Simulation summary

compound & space group & system & method & mean nearest-neighbour distance [Å] & geometric slab thickness excluding atomic radii [Å] & minimum nearest-neighbour distance [Å] \\
\hline
BaCaF$_4$ (11-20) & R-3m, no. 166 & 6.2-Å-thick slab & DFT (PBEsol) & 2.360 & 4.285 & 2.247 \\
B20 FeSi (001) & - & 6.6-Å-thick slab & DFT (r2SCAN) & 2.305 & 5.412 & 2.269 \\